hybrid DFT (HSE06) predicts that the (010) facet of Ga4AlP4Sb in Cm (3.9 Å slab) has a calculated energy gap of 2.5 eV.